r2SCAN+rVV10 run on adsorbed SiCl2 on a bare monoclinic HfO2 (-111) surface, coverage 0.76 per nm², intact (remark: a bond of the surface opens) finished: shortest bond length between an Cl atom of the adsorbate and an Hf atom of the surface = 3.06 angstrom, shortest bond length between an Si atom of the adsorbate and an O atom of the surface = 1.58 angstrom, largest Si-Cl bond length change, adsorbed minus free molecule = -0.050 angstrom